Relaxed structures from a DFT study of interstitial F at the 90° Shockley partial in Ge (Fd-3m)

They can include metastable forms and reference structures, such as a clean host or a free molecule. Learned potentials proposed many of the starting structures, and made any amorphous part.

The defect in the dipole's cell (FGe576, charge +1), relaxed in r2SCAN:
577
Lattice="19.6666 -19.7399 -0.006 21.9507 19.7399 -0.0039 0 0 16.0607" pbc="T T T"
Ge 17.183 -13.566 0.037
Ge 24.111 -13.549 0.037
Ge 19.496 -12.74 0.032
Ge 26.378 -12.671 0.032
Ge 12.452 -10.287 0.028
Ge 7.799 -6.94 0.048
Ge 10.132 -6.042 0.044
Ge 32.013 3.603 0.001
Ge 32.05 6.104 0.008
Ge 34.397 6.945 0.03
Ge 27.408 9.462 -0.002
Ge 29.746 10.298 0.026
Ge 15.855 12.699 0.036
Ge 22.725 12.735 0.027
Ge 18.148 13.497 0.005
Ge 25.033 13.565 0.039
Ge 18.091 15.928 0.021
Ge 21.944 -16.853 0.085
Ge 17.289 -16.026 0.08
Ge 10.122 -3.519 0.067
Ge 33.268 -3.055 0.071
Ge 5.289 -2.867 0.103
Ge 39.814 -0.428 0.082
Ge 37.522 0.426 0.057
Ge 36.932 2.851 0.088
Ge 9.036 3.034 0.115
Ge 4.545 3.736 0.093
Ge 24.937 16.026 0.076
Ge 20.335 16.838 0.06
Ge 2.604 0.425 0.175
Ge 4.955 -0.407 0.254
Ge 33.325 -0.644 0.407
Ge 9.487 0.655 0.541
Ge 11.859 0.67 1.492
F 34.907 -0.351 1.636
Ge 16.438 -0.418 1.77
Ge 23.377 -0.413 1.843
Ge 30.039 -0.441 1.842
Ge 18.796 0.41 1.839
Ge 25.736 0.42 1.804
Ge 29.782 -10.207 1.946
Ge 32.102 -7.054 1.946
Ge 20.652 -6.177 1.95
Ge 27.538 -6.15 1.943
Ge 20.762 -3.712 1.912
Ge 27.615 -3.703 1.925
Ge 13.728 -3.633 1.899
Ge 16.128 -2.868 1.898
Ge 23.096 -2.867 1.909
Ge 19.087 2.862 1.899
Ge 26.046 2.87 1.914
Ge 12.301 3.052 1.866
Ge 21.419 3.701 1.914
Ge 28.44 3.65 1.925
Ge 14.613 3.756 1.884
Ge 14.673 6.196 1.927
Ge 16.975 6.992 1.95
Ge 10.122 7.115 1.942
Ge 12.439 10.263 1.948
Ge 20.664 -13.563 2.043
Ge 15.944 -12.809 2.034
Ge 22.958 -12.727 2.038
Ge 15.942 -10.316 2.003
Ge 22.92 -10.271 1.997
Ge 18.278 -9.484 1.993
Ge 11.283 -9.427 2.035
Ge 25.212 -9.42 1.99
Ge 18.319 -7.011 1.955
Ge 25.235 -6.972 1.958
Ge 11.303 -6.916 2.039
Ge 34.385 -6.221 2.049
Ge 13.661 -6.119 1.957
Ge 29.924 -2.914 1.957
Ge 35.551 6.049 2.04
Ge 28.526 6.134 1.969
Ge 21.537 6.162 1.951
Ge 7.852 6.267 2.05
Ge 30.885 6.932 2.033
Ge 23.864 6.994 1.962
Ge 17.003 9.437 1.99
Ge 30.91 9.439 2.034
Ge 23.907 9.458 1.998
Ge 19.3 10.263 1.997
Ge 26.234 10.282 2.01
Ge 19.276 12.713 2.036
Ge 26.218 12.754 2.043
Ge 21.564 13.554 2.042
Ge 18.488 -16.858 2.086
Ge 20.778 -16.019 2.085
Ge 6.591 -6.143 2.062
Ge 34.348 -3.771 2.13
Ge 6.516 -3.669 2.099
Ge 36.675 -3.083 2.071
Ge 8.833 -2.768 2.114
Ge 36.732 -0.655 2.074
Ge 33.08 2.788 2.084
Ge 5.691 2.9 2.112
Ge 35.56 3.518 2.067
Ge 7.911 3.834 2.11
Ge 21.468 16.009 2.08
Ge 23.752 16.851 2.094
Ge 1.504 -0.425 2.183
Ge 40.779 0.42 2.154
Ge 6.06 0.448 2.287
Ge 32.28 0.43 2.325
Ge 8.437 -0.324 2.478
Ge 12.926 -0.312 3.575
Ge 15.321 0.423 3.753
Ge 28.956 0.386 3.844
Ge 28.628 -7.019 3.946
Ge 30.943 -6.313 3.944
Ge 30.949 -3.91 3.941
Ge 17.275 -3.707 3.912
Ge 24.189 -3.705 3.927
Ge 19.634 -2.882 3.916
Ge 26.498 -2.879 3.923
Ge 12.56 -2.763 3.898
Ge 19.913 -0.427 3.853
Ge 26.662 -0.422 3.885
Ge 22.262 0.421 3.864
Ge 15.661 2.87 3.883
Ge 22.546 2.875 3.92
Ge 17.979 3.692 3.911
Ge 24.901 3.707 3.929
Ge 11.254 3.938 3.898
Ge 11.258 6.34 3.937
Ge 13.572 7.042 3.937
Ge 17.164 -13.583 4.044
Ge 19.48 -12.754 4.04
Ge 26.371 -12.685 4.045
Ge 12.447 -10.299 4.037
Ge 19.45 -10.291 4.005
Ge 26.338 -10.251 4
Ge 14.785 -9.464 4.006
Ge 21.762 -9.459 3.998
Ge 28.628 -9.437 3.956
Ge 14.82 -6.976 3.967
Ge 21.79 -7 3.963
Ge 17.172 -6.175 3.957
Ge 24.098 -6.159 3.959
Ge 29.532 2.808 3.978
Ge 18.086 6.15 3.953
Ge 25.017 6.172 3.966
Ge 34.384 6.928 4.049
Ge 20.399 6.982 3.964
Ge 27.367 6.981 3.982
Ge 20.44 9.439 4.002
Ge 13.575 9.463 3.958
Ge 27.408 9.463 4.014
Ge 15.868 10.261 3.999
Ge 22.748 10.274 4.011
Ge 29.747 10.295 4.044
Ge 22.724 12.735 4.048
Ge 21.941 -16.858 4.101
Ge 17.258 -16.046 4.069
Ge 24.105 -13.557 4.052
Ge 7.801 -6.942 4.064
Ge 10.133 -6.044 4.059
Ge 10.125 -3.52 4.082
Ge 33.159 -2.976 4.134
Ge 5.288 -2.868 4.119
Ge 39.618 -0.438 4.146
Ge 36.885 2.849 4.074
Ge 9.037 3.033 4.129
Ge 31.976 3.584 4.128
Ge 4.542 3.731 4.108
Ge 32.03 6.088 4.079
Ge 15.846 12.695 4.054
Ge 18.133 13.504 4.069
Ge 25.033 13.564 4.056
Ge 18.07 15.939 4.138
Ge 24.936 16.024 4.095
Ge 20.31 16.843 4.1
Ge 2.604 0.423 4.196
Ge 37.223 0.394 4.221
Ge 4.955 -0.408 4.271
Ge 32.54 -0.636 4.564
Ge 9.492 0.655 4.555
Ge 11.863 0.671 5.507
Ge 30.234 -0.675 5.606
Ge 16.44 -0.418 5.787
Ge 27.553 -3.771 5.93
Ge 20.758 -3.71 5.934
Ge 13.729 -3.634 5.913
Ge 29.854 -3.06 5.921
Ge 16.13 -2.869 5.913
Ge 23.086 -2.868 5.934
Ge 23.31 -0.411 5.906
Ge 18.799 0.407 5.858
Ge 25.627 0.441 5.899
Ge 19.087 2.859 5.916
Ge 12.302 3.053 5.881
Ge 21.419 3.7 5.933
Ge 14.613 3.757 5.898
Ge 14.672 6.198 5.941
Ge 15.986 -12.756 6.05
Ge 15.964 -10.282 6.018
Ge 22.907 -10.285 6.011
Ge 29.772 -10.22 5.961
Ge 18.293 -9.464 6.008
Ge 11.285 -9.431 6.05
Ge 25.197 -9.443 6.003
Ge 32.082 -7.085 5.961
Ge 18.326 -6.998 5.971
Ge 25.213 -7.002 5.97
Ge 20.654 -6.171 5.968
Ge 27.511 -6.202 5.952
Ge 13.663 -6.121 5.971
Ge 26.017 2.884 5.952
Ge 28.406 3.683 5.979
Ge 21.537 6.16 5.968
Ge 28.512 6.155 6.004
Ge 16.973 6.994 5.964
Ge 23.864 6.993 5.98
Ge 10.118 7.106 5.957
Ge 16.999 9.44 6.003
Ge 23.908 9.457 6.014
Ge 12.429 10.241 5.967
Ge 19.299 10.255 6.019
Ge 26.235 10.282 6.027
Ge 18.461 -16.861 6.089
Ge 20.758 -16.027 6.092
Ge 13.66 -13.595 6.064
Ge 20.652 -13.571 6.054
Ge 22.946 -12.739 6.05
Ge 11.305 -6.919 6.053
Ge 34.353 -6.243 6.05
Ge 6.593 -6.144 6.077
Ge 34.297 -3.809 6.113
Ge 6.519 -3.669 6.112
Ge 36.529 -2.918 6.101
Ge 8.836 -2.768 6.128
Ge 33.35 2.807 6.114
Ge 5.691 2.897 6.125
Ge 35.684 3.67 6.089
Ge 7.91 3.83 6.124
Ge 7.848 6.261 6.064
Ge 30.872 6.948 6.075
Ge 30.907 9.448 6.061
Ge 19.277 12.702 6.068
Ge 26.22 12.753 6.058
Ge 21.559 13.558 6.06
Ge 21.465 16.016 6.105
Ge 23.75 16.853 6.109
Ge 36.104 -0.476 6.241
Ge 1.472 -0.426 6.181
Ge 40.73 0.417 6.155
Ge 6.065 0.447 6.298
Ge 33.723 0.363 6.427
Ge 8.441 -0.324 6.492
Ge 12.929 -0.312 7.59
Ge 29.232 0.326 7.674
Ge 26.839 -0.418 7.818
Ge 15.323 0.424 7.77
Ge 30.942 -3.92 7.938
Ge 17.273 -3.705 7.931
Ge 24.204 -3.695 7.943
Ge 19.63 -2.881 7.938
Ge 26.519 -2.867 7.928
Ge 12.563 -2.763 7.912
Ge 19.889 -0.425 7.89
Ge 22.226 0.426 7.914
Ge 29.618 2.78 7.938
Ge 15.659 2.873 7.9
Ge 22.536 2.877 7.947
Ge 17.977 3.691 7.926
Ge 11.254 3.938 7.914
Ge 19.458 -10.281 8.021
Ge 26.335 -10.255 8.015
Ge 14.791 -9.456 8.022
Ge 21.769 -9.452 8.014
Ge 28.625 -9.443 7.973
Ge 14.822 -6.971 7.985
Ge 21.798 -6.992 7.98
Ge 28.626 -7.026 7.962
Ge 30.942 -6.321 7.962
Ge 17.174 -6.172 7.974
Ge 24.108 -6.153 7.974
Ge 24.888 3.717 7.962
Ge 18.085 6.149 7.965
Ge 25.011 6.18 7.991
Ge 11.258 6.339 7.953
Ge 13.573 7.04 7.955
Ge 20.398 6.978 7.981
Ge 27.359 6.994 8.011
Ge 20.44 9.433 8.019
Ge 13.576 9.459 7.976
Ge 27.407 9.471 8.037
Ge 15.867 10.266 8.013
Ge 22.747 10.275 8.024
Ge 21.933 -16.858 8.107
Ge 17.283 -16.029 8.096
Ge 17.179 -13.567 8.063
Ge 24.101 -13.559 8.064
Ge 19.492 -12.743 8.058
Ge 26.368 -12.688 8.06
Ge 12.452 -10.288 8.057
Ge 7.802 -6.937 8.082
Ge 10.136 -6.044 8.074
Ge 10.128 -3.52 8.095
Ge 33.165 -3.01 8.133
Ge 5.291 -2.866 8.13
Ge 36.924 2.869 8.104
Ge 9.037 3.033 8.144
Ge 32.065 3.534 8.098
Ge 4.536 3.729 8.118
Ge 32.063 6.057 8.075
Ge 34.401 6.947 8.067
Ge 29.746 10.303 8.066
Ge 15.837 12.701 8.057
Ge 22.726 12.736 8.059
Ge 18.111 13.552 8.061
Ge 25.034 13.566 8.069
Ge 18.019 16.006 8.107
Ge 24.94 16.026 8.107
Ge 20.286 16.854 8.108
Ge 39.619 -0.427 8.167
Ge 2.596 0.422 8.19
Ge 37.252 0.406 8.207
Ge 4.951 -0.407 8.273
Ge 32.709 -0.63 8.548
Ge 9.497 0.656 8.568
Ge 11.865 0.671 9.521
Ge 30.347 -0.645 9.581
Ge 16.43 -0.417 9.81
Ge 20.769 -3.704 9.949
Ge 27.589 -3.74 9.937
Ge 13.727 -3.632 9.931
Ge 29.904 -3.029 9.926
Ge 16.127 -2.867 9.932
Ge 23.101 -2.861 9.947
Ge 23.388 -0.409 9.894
Ge 18.783 0.411 9.887
Ge 25.75 0.423 9.854
Ge 19.079 2.863 9.936
Ge 26.058 2.874 9.949
Ge 12.302 3.054 9.897
Ge 14.612 3.76 9.917
Ge 15.97 -10.275 10.034
Ge 22.917 -10.275 10.027
Ge 29.773 -10.22 9.978
Ge 18.3 -9.458 10.025
Ge 25.207 -9.431 10.019
Ge 32.088 -7.085 9.978
Ge 18.332 -6.992 9.987
Ge 25.228 -6.987 9.985
Ge 20.662 -6.166 9.983
Ge 27.529 -6.18 9.967
Ge 13.663 -6.118 9.988
Ge 28.461 3.648 9.954
Ge 21.41 3.701 9.954
Ge 28.533 6.132 10
Ge 14.67 6.201 9.961
Ge 21.533 6.158 9.985
Ge 16.974 6.992 9.976
Ge 23.857 6.999 9.998
Ge 10.117 7.106 9.974
Ge 17.001 9.435 10.011
Ge 23.907 9.461 10.029
Ge 12.43 10.241 9.984
Ge 19.295 10.27 10.022
Ge 26.232 10.29 10.043
Ge 18.486 -16.852 10.108
Ge 20.775 -16.018 10.11
Ge 13.67 -13.588 10.082
Ge 20.664 -13.562 10.071
Ge 15.996 -12.748 10.067
Ge 22.956 -12.73 10.067
Ge 11.287 -9.425 10.067
Ge 11.305 -6.914 10.07
Ge 34.362 -6.247 10.066
Ge 6.592 -6.136 10.09
Ge 34.308 -3.814 10.121
Ge 6.521 -3.664 10.125
Ge 36.537 -2.898 10.115
Ge 8.838 -2.767 10.141
Ge 40.772 0.426 10.146
Ge 33.38 2.782 10.133
Ge 5.686 2.898 10.138
Ge 35.702 3.676 10.106
Ge 7.906 3.83 10.138
Ge 7.847 6.261 10.079
Ge 30.895 6.928 10.071
Ge 30.916 9.438 10.069
Ge 19.268 12.724 10.056
Ge 26.221 12.759 10.072
Ge 21.559 13.56 10.067
Ge 21.463 16.016 10.101
Ge 23.749 16.854 10.116
Ge 1.498 -0.422 10.187
Ge 36.177 -0.444 10.259
Ge 6.068 0.448 10.302
Ge 8.443 -0.323 10.5
Ge 33.794 0.339 10.479
Ge 12.919 -0.311 11.609
Ge 29.301 0.337 11.682
Ge 26.895 -0.412 11.83
Ge 15.312 0.425 11.789
Ge 17.279 -3.701 11.946
Ge 26.544 -2.856 11.939
Ge 12.559 -2.763 11.929
Ge 19.921 -0.423 11.892
Ge 22.277 0.421 11.906
Ge 15.656 2.871 11.916
Ge 17.973 3.696 11.945
Ge 11.252 3.938 11.93
Ge 19.466 -10.273 12.037
Ge 26.341 -10.248 12.032
Ge 14.796 -9.451 12.038
Ge 21.777 -9.445 12.031
Ge 28.631 -9.434 11.988
Ge 14.825 -6.966 12
Ge 21.808 -6.985 11.995
Ge 28.635 -7.015 11.978
Ge 30.951 -6.309 11.977
Ge 17.178 -6.168 11.989
Ge 24.12 -6.144 11.99
Ge 30.964 -3.907 11.956
Ge 24.223 -3.685 11.955
Ge 19.638 -2.877 11.951
Ge 29.642 2.79 11.951
Ge 22.55 2.876 11.952
Ge 24.905 3.708 11.956
Ge 18.082 6.155 11.984
Ge 25.017 6.174 11.995
Ge 11.256 6.341 11.97
Ge 13.569 7.048 11.975
Ge 20.395 6.981 11.991
Ge 27.366 6.984 12.005
Ge 20.44 9.436 12.021
Ge 13.572 9.471 12
Ge 27.409 9.466 12.042
Ge 15.873 10.253 12.024
Ge 22.746 10.276 12.038
Ge 21.941 -16.853 12.127
Ge 17.303 -16.017 12.112
Ge 17.192 -13.556 12.078
Ge 24.106 -13.553 12.082
Ge 19.503 -12.734 12.073
Ge 26.372 -12.682 12.076
Ge 12.456 -10.282 12.073
Ge 7.8 -6.935 12.091
Ge 10.133 -6.042 12.09
Ge 10.123 -3.519 12.113
Ge 5.293 -2.865 12.143
Ge 36.95 2.877 12.119
Ge 32.088 3.539 12.103
Ge 4.542 3.734 12.137
Ge 32.074 6.063 12.087
Ge 34.411 6.954 12.082
Ge 29.745 10.306 12.067
Ge 15.854 12.682 12.06
Ge 22.727 12.736 12.067
Ge 18.124 13.543 12.067
Ge 25.035 13.567 12.082
Ge 18.043 15.994 12.099
Ge 24.943 16.026 12.115
Ge 20.307 16.85 12.113
Ge 33.197 -3.024 12.153
Ge 39.701 -0.424 12.16
Ge 2.629 0.429 12.191
Ge 37.371 0.424 12.184
Ge 9.034 3.035 12.159
Ge 4.97 -0.405 12.283
Ge 32.775 -0.643 12.589
Ge 9.484 0.656 12.587
Ge 11.854 0.671 13.539
Ge 30.412 -0.623 13.615
Ge 16.436 -0.417 13.817
Ge 13.727 -3.632 13.946
Ge 29.918 -2.996 13.934
Ge 16.128 -2.867 13.945
Ge 23.408 -0.407 13.907
Ge 18.795 0.41 13.886
Ge 25.776 0.425 13.863
Ge 19.087 2.863 13.946
Ge 12.298 3.052 13.913
Ge 28.444 3.662 13.948
Ge 14.61 3.758 13.931
Ge 22.921 -10.27 14.044
Ge 29.775 -10.21 13.996
Ge 18.304 -9.453 14.04
Ge 25.213 -9.424 14.036
Ge 32.085 -7.051 14.009
Ge 18.336 -6.989 14.002
Ge 25.238 -6.978 14.002
Ge 20.667 -6.162 13.998
Ge 27.541 -6.168 13.983
Ge 13.662 -6.119 14.003
Ge 20.777 -3.701 13.962
Ge 27.604 -3.729 13.955
Ge 23.113 -2.857 13.96
Ge 26.054 2.878 13.955
Ge 21.419 3.703 13.96
Ge 28.526 6.142 14.006
Ge 14.671 6.198 13.974
Ge 21.536 6.163 13.996
Ge 16.972 6.997 13.997
Ge 23.864 6.994 14.007
Ge 10.119 7.113 13.991
Ge 17 9.442 14.034
Ge 23.907 9.458 14.041
Ge 12.427 10.266 14.009
Ge 19.302 10.253 14.031
Ge 18.488 -16.851 14.129
Ge 20.778 -16.013 14.131
Ge 13.684 -13.576 14.097
Ge 20.667 -13.558 14.089
Ge 16.006 -12.74 14.082
Ge 22.96 -12.725 14.084
Ge 15.975 -10.269 14.05
Ge 11.286 -9.425 14.081
Ge 11.304 -6.914 14.086
Ge 34.384 -6.282 14.072
Ge 6.591 -6.141 14.106
Ge 34.357 -3.863 14.11
Ge 6.515 -3.667 14.142
Ge 36.577 -2.935 14.113
Ge 40.851 0.437 14.133
Ge 33.404 2.82 14.145
Ge 35.727 3.691 14.121
Ge 7.849 6.266 14.097
Ge 30.879 6.955 14.062
Ge 30.909 9.454 14.072
Ge 26.234 10.282 14.054
Ge 19.286 12.698 14.053
Ge 26.219 12.754 14.086
Ge 21.569 13.554 14.078
Ge 21.481 16.008 14.107
Ge 23.763 16.853 14.127
Ge 8.832 -2.767 14.159
Ge 36.338 -0.47 14.201
Ge 1.55 -0.419 14.191
Ge 5.689 2.901 14.156
Ge 7.909 3.834 14.156
Ge 6.056 0.448 14.328
Ge 34.032 0.406 14.365
Ge 8.434 -0.323 14.523
Ge 12.922 -0.312 15.621
Ge 29.332 0.362 15.716
Ge 26.913 -0.419 15.845
Ge 15.319 0.424 15.799
Ge 12.559 -2.763 15.944
Ge 19.913 -0.424 15.899
Ge 22.263 0.423 15.906
Ge 29.606 2.821 15.948
Ge 15.66 2.871 15.929
Ge 11.253 3.938 15.946
Ge 26.351 -10.233 16.048
Ge 21.773 -9.447 16.046
Ge 28.643 -9.408 16.006
Ge 14.822 -6.971 16.016
Ge 21.806 -6.987 16.01
Ge 28.654 -6.98 16
Ge 17.174 -6.172 16.003
Ge 30.964 -6.221 16.01
Ge 24.118 -6.144 16.005
Ge 30.963 -3.786 16.004
Ge 17.277 -3.704 15.958
Ge 24.225 -3.686 15.971
Ge 19.635 -2.879 15.961
Ge 26.55 -2.859 15.96
Ge 22.55 2.877 15.964
Ge 17.978 3.693 15.956
Ge 24.907 3.706 15.97
Ge 18.086 6.152 15.997
Ge 25.018 6.172 16.011
Ge 11.258 6.341 15.985
Ge 13.573 7.043 15.986
Ge 20.398 6.983 16.008
Ge 27.368 6.979 16.023
Ge 20.439 9.441 16.043
Ge 13.578 9.463 16.007
Ge 19.461 -10.279 16.053
Ge 14.79 -9.457 16.053
Ge 15.872 10.263 16.052
Ge 22.748 10.275 16.054
